Calculated properties

Compound & System & Theory & Bader charge of Cu (ground state) [e] & Bader charge of Cu (with the core hole, counting its charge) [e] \\
\hline
bare Cu(111) slab & surface Cu atom (bonded to 9 Cu, and to N of the adsorbate; 0.2 Å above the adsorbate-free surface's top heavy atom) beside intact adsorbed NMe3, coverage 1.14 per nm² & r²SCAN on r²SCAN+rVV10 geometries & 0.15 & 0.65 \\